{"formula": "HfO₂(1̄11) (monoclinic, hydroxylated, 2.3 terminal OH nm⁻² + 2.3 bridging OH nm⁻²)", "case": "C atom (in C9H17N2Zr; bonded to H, 2 C and Zr; one of 5 alike) of the adsorbed product of the step O-H* + ZrCp(NMe2)3 → O-Zr(C5H5)(NMe2)2* + HNMe2, 0.76 nm⁻² coverage", "xc": "r²SCAN+rVV10", "remark": "the product may have lower forms", "bonded C–H distance [Å]": 1.08, "C-C bond length (min) [Å]": 1.41, "length of the longest carbon–carbon bond [Å]": 1.42, "bonded C–Zr distance [Å]": 2.61, "height above the topmost non-hydrogen atom of the adsorbate-free surface [Å]": 3.0}